DFT results

Within DFT-PBEsol, Y2Sc4InGaN8 in Fmm2 is found to have a mixing enthalpy with respect to Pmm2 YSc2InN4 and Pmm2 YSc2GaN4 of -3.034 meV per atom and a hole conductivity effective mass (directional harmonic mean) of 0.372 m₀.